According to PBEsol, the band of the O-H stretch of hydrogen-bonded OH bonded to Ge (one mode per cell) at the reacting site after the step Ge-O-H* + HfCl4 → Ge-O-HfCl3* + HCl (earlier: GeCl4 binds at O-H and loses Cl as HCl, then H2O replaces the grafted group's Cl with OH, releasing HCl (three times)) on α-cristobalite SiO2(101) surface with 4.9 single silanol groups per nm² (supercell cross-section 1.6 nm²) (remark: such values missed their lab check in r2SCAN+rVV10; the product may have lower forms) has an ω_harm of 2961 cm-1.
According to PBEsol, the band of the antisymmetric N-H stretch of NH2 bonded to Si (the lower in wavenumber of 2 such; one mode per cell) at the reacting site before the step N-H* + Hf(NMe2)4 → N-Hf(NMe2)3* + HNMe2 on Si3N4 (amorphous, surface NH2: 4.3 nm⁻², surface NH: 4.3 nm⁻²) (supercell cross-section 1.2 nm²) (remark: such values missed their lab check in r2SCAN+rVV10; one small patch, and a learned potential made the glass) has an ω_harm of 3495 cm-1.